Calculated properties

r²SCAN+rVV10 run on hydrogen-passivated silicon (110) surface, reaction Si2H6(g) + H* → Si2H5* + H2(g) (exchange with a surface group; the molecule's Si atom gives one of its own H atoms to the leaving group, and takes the surface's) at a surface Si atom, 1.25 nm² cell finished: d_Si-Si (new bond, final state) = 2.36 angstrom, r(Si-H), bond formed, in the product geometry = 1.48 angstrom